NbRhS4 (Pmn2_1) by r2SCAN+rVV10 => electron effective mass along a 0.56 m_0, me*[010] 4.7 m_0, electron m* (∥ c) 7.0 m_0